{"formula": "Zn at the Σ9 (221)[1-10] symmetric tilt grain boundary in fcc Rh", "case": "one solute atom per 0.87 nm²", "xc": "DFT (PBEsol)", "remark": "only its sign in r2SCAN was checked against measurements", "Rice-Wang change in work of separation per solute atom, solute at its most stable site on either fracture surface (negative if embrittling) [eV]": -0.82}
{"formula": "Zn substituting for Al at the coincidence interface of Al-terminated θ-CuAl2(001) with TiN(001)", "case": "one solute atom per 0.72 nm², matched at 1:4 surface cells, rotated by 0°, TiN strained by 0.3% and 0.3%", "xc": "r2SCAN meta-GGA", "remark": "this method missed its lab check; an idealized interface, with no sites tried inside the TiN", "Rice-Wang change in cleavage work per impurity atom (negative when embrittling), impurity left on the TiN side of the cleaved interface [eV]": 1.69, "solute effect on work of separation, ΔW_sep per unit area, solute on the TiN cleavage surface [J m-2]": 0.38}
{"formula": "Bi at the Σ7 (321)[-111] symmetric tilt grain boundary in fcc Cu", "case": "one solute atom per 0.96 nm²", "xc": "RPBE", "remark": "only its sign in r2SCAN was checked against measurements", "Rice-Wang change in work of separation per solute atom, solute at its most stable site on either fracture surface (negative if embrittling) [eV]": -1.55}
{"formula": "Si-site Co at the symmetric tilt grain boundary with (112) boundary plane and [1-10] tilt axis in C11b MoSi2", "case": "one solute per 0.82 nm² of boundary area", "xc": "r2SCAN meta-GGA", "remark": "not checked against measurements", "Rice-Wang change in work of separation per solute atom, solute at its most stable site on either fracture surface (negative if embrittling) [eV]": 0.27, "change in the Griffith work of interfacial separation due to the solute (most stable site on either fracture surface) [J m-2]": 0.05, "free-surface segregation energy ΔE_seg^FS in MoSi2, relative to the solute on a substitutional bulk site, for the most stable site on either fracture surface (negative = segregation favored) [eV]": -0.84}
{"formula": "Y at the Cu(111)/Ta2N(0001) coincidence interface (trigonal Ta2N, Ta-terminated)", "case": "1 solute per 0.72 nm², 13:9 surface unit cell match, twist angle 13.9°, Ta2N strain -1.2% and -1.2%", "xc": "r2SCAN meta-GGA", "remark": "this method missed its lab check; an idealized interface, with no sites tried inside the Ta2N; the conductor would break within itself first", "Rice-Wang change in cleavage work per impurity atom (negative when embrittling), impurity left on the Ta2N side of the cleaved interface [eV]": -1.40, "solute effect on work of separation, ΔW_sep per unit area, solute on the Ta2N cleavage surface [J m-2]": -0.31}
{"formula": "interstitial F at the metastable form of the coincidence interface of C54 TiSi2(001) with N-terminated wurtzite AlN(000-1)", "case": "a single solute atom per 0.79 nm², 4:9 in-plane cell ratio, misoriented by 0.1°, AlN strained 2.5%/1.9%, shortest axis taken as a and longest as c", "xc": "DFT (PBEsol)", "remark": "the same calculation in r2SCAN missed its lab check; an idealized interface, with no sites tried inside the AlN; the clean interface may be only metastable; a lower, rearranged form on a fracture surface isn't counted; the conductor would break within itself first; the fracture surfaces are metastable", "Rice-Wang change in cleavage work per impurity atom (negative when embrittling), impurity left on the TiSi2 side of the cleaved interface [eV]": -1.06}
{"formula": "Zn substituting for Rh at the Σ3 (111)[1-10] symmetric tilt grain boundary in CsCl-type RhAl", "case": "one solute atom per 0.61 nm²", "xc": "RPBE", "remark": "not checked against measurements; the fracture surfaces are metastable", "Rice-Wang change in work of separation per solute atom, solute at its most stable site on either fracture surface (negative if embrittling) [eV]": -1.12}
{"formula": "interstitial C at the coincidence interface of Si-terminated CoSi2(111) with β-Si3N4(0001)", "case": "1 solute per 0.49 nm², 4:1 surface unit cell match, twist angle 0°, Si3N4 strain -1.2% and -1.2%", "xc": "RPBE", "remark": "the same calculation in r2SCAN missed its lab check; an idealized interface, with no sites tried inside the Si3N4; it's nearly two separate defects in one place; depends on the coverage, as the cell is narrow; the fracture surfaces are metastable; holds only for this coverage, as the guest rebuilds the face; includes a transfer of charge that parted faces wouldn't have", "Rice-Wang change in cleavage work per impurity atom (negative when embrittling), impurity left on the Si3N4 side of the cleaved interface [eV]": -1.29}
{"formula": "Ga at the metal/ceramic-type coincidence boundary joining Cu(111) to the Si-terminated (111) face of 3C-SiC", "case": "1 solute per 0.72 nm², 13:9 surface unit cell match, twist angle 13.9°, SiC strain -1.4% and -1.4%", "xc": "DFT (PBEsol)", "remark": "the same calculation in r2SCAN missed its lab check; an idealized interface, with no sites tried inside the SiC; the conductor would break within itself first", "ΔW_sep per solute atom (Rice-Wang), solute on the Cu fracture surface, negative for embrittlement [eV]": -0.47}
{"formula": "S substituting for Ir at the IrAl(110)/Ta-terminated WC-type TaN(0001) coincidence interface", "case": "1 solute per 1.14 nm², 9:16 surface unit cell match, twist angle 5.9°, TaN strain -0.4% and -4.2%", "xc": "DFT (PBEsol)", "remark": "the same calculation in r2SCAN missed its lab check; an idealized interface, with no sites tried inside the TaN; the conductor would break within itself first", "Rice-Wang change in cleavage work per impurity atom (negative when embrittling), impurity left on the IrAl side of the cleaved interface [eV]": -1.27}
{"formula": "Zn segregated to the coincidence interface between Mo(110) and body-centered cubic Ta(110)", "case": "solute coverage 1 atom per 0.63 nm², 9:8 coincidence cell, 19.5° rotation, Ta strained 1.1% and 1.1%", "xc": "RPBE", "remark": "the same calculation in r2SCAN missed its lab check; an idealized interface, with no sites tried inside the Ta; an atom of the conductor has entered the other material", "ΔW_sep per solute atom (Rice-Wang), solute on the Ta fracture surface, negative for embrittlement [eV]": -1.58}
{"formula": "P segregated to the coincidence interface between Ir(111) and TiN(001)", "case": "1 solute per 1.02 nm², 16:11 surface unit cell match, twist angle 4.3°, TiN strain 3.6% and 0.3%", "xc": "DFT (PBEsol)", "remark": "the same calculation in r2SCAN missed its lab check; an idealized interface, with no sites tried inside the TiN", "ΔW_sep per solute atom (Rice-Wang), solute on the Ir fracture surface, negative for embrittlement [eV]": -1.95}
{"formula": "H at the Ir(111)/β-Si3N4(0001) coincidence interface", "case": "1 solute per 1.60 nm², 25:3 surface unit cell match, twist angle 30°, Si3N4 strain 3.2% and 3.2%", "xc": "DFT (PBEsol)", "remark": "the same calculation in r2SCAN missed its lab check; an idealized interface, with no sites tried inside the Si3N4; the fracture surfaces are metastable", "ΔW_sep per solute atom (Rice-Wang), solute on the Ir fracture surface, negative for embrittlement [eV]": 0.43}
{"formula": "Ni-for-Al substitution at the Σ3 (112)[1-10] STGB of L1_2 Al3Sc", "case": "one solute per 1.64 nm² of boundary area", "xc": "DFT (PBEsol)", "remark": "not checked against measurements; the cut leaves faces that lie above the crystal's plain ones", "ΔW_sep per solute atom (Rice-Wang), as-cleaved solute site, negative for embrittlement [eV]": 0.62}
{"formula": "Ge-doped (11-21)[1-100] symmetric tilt GB in hcp Ru", "case": "one solute per 0.84 nm² of boundary area", "xc": "RPBE", "remark": "only its sign in r2SCAN was checked against measurements", "Rice-Wang change in work of separation per solute atom, solute at its most stable site on either fracture surface (negative if embrittling) [eV]": -1.70}
{"formula": "Fe at the Ru(0001)/TiN(111) coincidence interface with Ti-terminated TiN", "case": "1 solute per 1.01 nm², 16:13 surface unit cell match, twist angle 13.9°, TiN strain 0.3% and 0.3%", "xc": "RPBE", "remark": "the same calculation in r2SCAN missed its lab check; an idealized interface, with no sites tried inside the TiN; the conductor would break within itself first", "ΔW_sep per solute atom (Rice-Wang), solute on the Ru fracture surface, negative for embrittlement [eV]": -0.12}
{"formula": "Mn segregated to the coincidence interface between Mo(110) and Ru(0001)", "case": "solute coverage 1 atom per 1.05 nm², 15:16 coincidence cell, 24.7° rotation, Ru strained 3% and 0.9%", "xc": "DFT (PBEsol)", "remark": "the same calculation in r2SCAN missed its lab check; an idealized interface, with no sites tried inside the Ru", "ΔW_sep per solute atom (Rice-Wang), solute on the Ru fracture surface, negative for embrittlement [eV]": 0.38}
{"formula": "Mn at the coincidence interface of Ru(0001) with N-terminated wurtzite AlN(000-1)", "case": "one solute atom per 0.76 nm², matched at 4:3 surface cells, rotated by 30°, AlN strained by 0.5% and 0.5%", "xc": "DFT (PBEsol)", "remark": "the same calculation in r2SCAN missed its lab check; an idealized interface, with no sites tried inside the AlN", "ΔW_sep per solute atom (Rice-Wang), solute on the Ru fracture surface, negative for embrittlement [eV]": 0.20}
{"formula": "Mg at the coincidence interface of Cu(111) with Al-terminated wurtzite AlN(0001)", "case": "one solute atom per 0.72 nm², matched at 13:9 surface cells, rotated by 13.9°, AlN strained by -2.2% and -2.2%", "xc": "DFT (PBEsol)", "remark": "the same calculation in r2SCAN missed its lab check; an idealized interface, with no sites tried inside the AlN; the conductor would break within itself first; includes a transfer of charge that parted faces wouldn't have", "Rice-Wang change in cleavage work per impurity atom (negative when embrittling), impurity left on the AlN side of the cleaved interface [eV]": -0.09}
{"formula": "C segregant at the Σ3 (111)[1-10] STGB in bcc Ta", "case": "one solute per 0.76 nm² of boundary area", "xc": "RPBE", "remark": "only its sign in r2SCAN was checked against measurements", "Rice-Wang change in work of separation per solute atom, solute at its most stable site on either fracture surface (negative if embrittling) [eV]": 0.71}
{"formula": "Cl substituting for Si at the coincidence interface of tetragonal MoSi2(110) with bcc Ta(110)", "case": "solute coverage 1 atom per 1.06 nm², 3:7 coincidence cell, 24.7° rotation, Ta strained 1.4% and -3.1%", "xc": "RPBE", "remark": "the same calculation in r2SCAN missed its lab check; an idealized interface, with no sites tried inside the Ta; the conductor would break within itself first", "ΔW_sep per solute atom (Rice-Wang), solute on the Ta fracture surface, negative for embrittlement [eV]": -4.47}
{"formula": "Pd substituting for Al at the (112)[1-10] symmetric tilt grain boundary in θ-CuAl2", "case": "one solute atom per 0.83 nm²", "xc": "RPBE", "remark": "not checked against measurements; the fracture surfaces are metastable", "ΔW_sep per solute atom (Rice-Wang), as-cleaved solute site, negative for embrittlement [eV]": -0.01}
{"formula": "Mg substituting for Ni at the Σ9 (221)[1-10] symmetric tilt grain boundary in CsCl-type NiAl", "case": "one solute atom per 0.74 nm²", "xc": "RPBE", "remark": "not checked against measurements; the cut leaves faces that lie above the crystal's plain ones", "Rice-Wang change in work of separation per solute atom, solute at its most stable site on either fracture surface (negative if embrittling) [eV]": -1.63}
{"formula": "Mo occupying W sites at the coincidence-lattice interface of tetragonal WSi2(110) against Ti-terminated TiN(111)", "case": "1 solute per 0.71 nm², 4:9 surface unit cell match, twist angle 0.2°, TiN strain 1.2% and 0.4%", "xc": "RPBE", "remark": "the same calculation in r2SCAN missed its lab check; an idealized interface, with no sites tried inside the TiN; the conductor would break within itself first", "Rice-Wang change in cleavage work per impurity atom (negative when embrittling), impurity left on the WSi2 side of the cleaved interface [eV]": -0.10}
{"formula": "H at the coincidence interface of Cu(111) with N-terminated WC-type TaN(0001)", "case": "one solute atom per 0.66 nm², matched at 4:3 surface cells, rotated by 30°, TaN strained by -0.6% and -0.6%", "xc": "DFT (PBEsol)", "remark": "the same calculation in r2SCAN missed its lab check; an idealized interface, with no sites tried inside the TaN; the fracture surfaces are metastable", "Rice-Wang change in cleavage work per impurity atom (negative when embrittling), impurity left on the TaN side of the cleaved interface [eV]": -1.13}
{"formula": "Ar at the Σ13 (431) symmetric tilt grain boundary about [-111] in bcc Mo", "case": "one solute per 1.01 nm² of boundary area", "xc": "r2SCAN meta-GGA", "remark": "only its sign was checked against measurements", "ΔW_sep per solute atom (Rice-Wang), as-cleaved solute site, negative for embrittlement [eV]": -5.27, "Δ(2γ_int), solute left at its as-cleaved site [J m-2]": -0.83}
{"formula": "substitutional Ni on Ti sites at the (131) twin boundary of C54-TiSi2", "case": "0.73 nm² of boundary area per solute atom, cell axes in order of increasing length a, b, c", "xc": "DFT (PBEsol)", "remark": "not checked against measurements", "ΔW_sep per solute atom (Rice-Wang), as-cleaved solute site, negative for embrittlement [eV]": -0.42}
{"formula": "Ti substituting for Sc at the coincidence interface of Al3Sc(111) with Ti-terminated TiN(111)", "case": "1 solute per 0.87 nm², 1:4 surface unit cell match, twist angle 0°, TiN strain -3.4% and -3.4%", "xc": "DFT (PBEsol)", "remark": "the same calculation in r2SCAN missed its lab check; an idealized interface, with no sites tried inside the TiN; the conductor would break within itself first", "Rice-Wang change in cleavage work per impurity atom (negative when embrittling), impurity left on the Al3Sc side of the cleaved interface [eV]": 0.06}
{"formula": "interstitial O at the coincidence interface of tetragonal MoSi2(110) with Ru(0001)", "case": "one solute atom per 1.24 nm², matched at 7:19 surface cells, rotated by 4.2°, Ru strained by 1.6% and 1.3%", "xc": "RPBE", "remark": "the same calculation in r2SCAN missed its lab check; an idealized interface, with no sites tried inside the Ru; the conductor would break within itself first", "Rice-Wang change in cleavage work per impurity atom (negative when embrittling), impurity left on the MoSi2 side of the cleaved interface [eV]": -2.92}
{"formula": "Cu at the Rh(111)/N-terminated wurtzite AlN(000-1) coincidence interface", "case": "1 solute per 0.75 nm², 4:3 surface unit cell match, twist angle 30°, AlN strain -0.1% and -0.1%", "xc": "RPBE", "remark": "the same calculation in r2SCAN missed its lab check; an idealized interface, with no sites tried inside the AlN", "ΔW_sep per solute atom (Rice-Wang), solute on the Rh fracture surface, negative for embrittlement [eV]": 0.14}
{"formula": "Ag at the coincidence interface of Cu(111) with W(110)", "case": "one solute atom per 1.11 nm², matched at 10:8 surface cells, rotated by 5.3°, W strained by -0.3% and -2.3%", "xc": "RPBE", "remark": "the same calculation in r2SCAN missed its lab check; an idealized interface, with no sites tried inside the W; the conductor would break within itself first", "ΔW_sep per solute atom (Rice-Wang), solute on the Cu fracture surface, negative for embrittlement [eV]": -0.36}
{"formula": "P substituting for Al at the Al3Sc(111)/N-terminated WC-type TaN(0001) coincidence interface", "case": "1 solute per 0.87 nm², 1:4 surface unit cell match, twist angle 0°, TaN strain -1.6% and -1.6%", "xc": "r2SCAN meta-GGA", "remark": "this method missed its lab check; an idealized interface, with no sites tried inside the TaN; the conductor would break within itself first; the fracture surfaces are metastable", "Rice-Wang change in cleavage work per impurity atom (negative when embrittling), impurity left on the Al3Sc side of the cleaved interface [eV]": -1.01, "solute effect on work of separation, ΔW_sep per unit area, solute on the Al3Sc cleavage surface [J m-2]": -0.19}